Computed values

PBEsol run on Ba2RhVO6 (space group Fm-3m) finished: Hill-averaged shear modulus GH = 92.77 GPa, aggregate Young's modulus Y (VRH) = 238.3 GPa, c11 = 295.2 GPa, c12 = 128.6 GPa, c44 = 99.66 GPa